Calculated properties

| Formula | Method | k_film(365 nm) | Film refractive index at 365 nm |
|---|---|---|---|
| FeSi-type MnSi | r2SCAN, with independent particles | 1.98 | 2.82 |